DFT results

ZrPt2Ga in P42/mmc by SevenNet-0 (machine-learned potential) → enthalpy of formation -0.83 eV per atom
stannite BeCu2SnSe4 by PET-OMAD-S (machine-learned potential) → enthalpy of formation -0.38 eV per atom